First-principles data

At the rev-vdW-DF2//r²SCAN+rVV10 level, the etch step (*Si)3Si• + Cl2(g) → (*Si)3SiCl + Cl(g) (the dangling bond taking Cl from Cl2) on H-terminated Si(111) (one H per surface Si atom) (1.15 nm² cell) (remark: not checked against measurements; other bonds change too) shows a desorption energy of the gas-phase product of 1.60 eV. According to r²SCAN on r²SCAN+rVV10 geometries, a C atom (in C9H21HfO3; bonded to 3 H and C; one of 6 alike) of the adsorbed product of the step O-H* + Hf(OiPr)4 → O-Hf(OiPr)3* + iPrOH on (101) surface of α-cristobalite SiO2 with a single-silanol density of 4.9 nm⁻² (coverage 0.61 per nm²) (remark: the product may have lower forms) has a C Bader charge (ground state) of 0.05 e, a Bader charge on C in the core-hole state, including the charge of the hole of -1.06 e, a number of electrons gained by the adsorbate on core-hole formation from Bader analysis, which overestimates the charge transfer of 0.07 and a range (max − min) of C 1s shifts over like atoms in the initial-state approximation of 0.34 eV. According to r2SCAN meta-GGA, W substituting for Si at the tetragonal WSi2(110)/Ta-terminated WC-type TaN(0001) coincidence interface (one antisite atom per 0.71 nm², matched at 4:9 surface cells, rotated by 0.2°, TaN strained by 3.1% and 2.3%) (remark: not checked against measurements; an idealized interface, with no sites tried inside the TaN) has a minimum segregation energy over all sites, relative to a substitutional site in bulk WSi2 (negative if bound) of -3.15 eV. At the r²SCAN+rVV10 level, a (001) superlattice of anatase TiO2 and SiO2 (2 and 2 cation planes in turn, stress-free, space group P21/m) (remark: not checked against measurements) shows an ECoN(Ti) of 5.7, a max. Ti displacement from ideal site of 0.28 Å and a max. O displacement from ideal site of 0.52 Å. According to r²SCAN+rVV10, TiF4 adsorbed on Ir(111)-(2×2)-O with 0.25 ML O in fcc hollows (coverage 0.98 per nm², intact) (remark: partly dissociated, with a bond stretched by over 18%; a bond of the surface opens) has a deformation energy of the surface of 1.95 eV, an adsorbate deformation energy of 3.18 eV, an interaction energy of the deformed adsorbate and surface of -5.98 eV, a change in nonlocal dispersion energy on adsorption of -0.41 eV, a change in zero-point vibrational energy on adsorption of 0.03 eV and a harmonic wavenumber of the highest-frequency adsorbate mode of 775 cm^-1. At the r²SCAN+rVV10 level, perovskite SrTiO3:Ba (3 Ba_Sr per 4 f.u.) (lowest arrangement found, (111) film at 0% biaxial strain, space group Pm, pseudocubic axes a ≤ b ≤ c) (remark: not checked against measurements; for one orientation of the dopants) shows a length of lattice vector a of 3.967 Å, a lattice parameter b of 3.983 Å, a lattice parameter c of 3.983 Å, a V per formula unit of 62.92 Å^3, a mean interoctahedral B–X–B bond angle of 173.0 deg and a maximum lattice angle deviation from 90° of 0.1 deg. According to r²SCAN-D4//PBE0-D3(BJ), the gas-phase reaction SiH3N(CH3)2 → SiHN(CH3)2 + H2 (remark: the same calculation in ωB97M-V missed its lab check on main-group barriers) has an activation enthalpy ΔH‡ at 298 K, one step of 237.1 kJ/mol. At the CCSD(T)//PBE0-D3(BJ) level, the gas-phase reaction Zr(OMe)4(NMe3) → Zr(OMe)4 + NMe3 (remark: not checked against measurements) shows an enthalpy of bond dissociation at 298 K of 76.2 kJ/mol.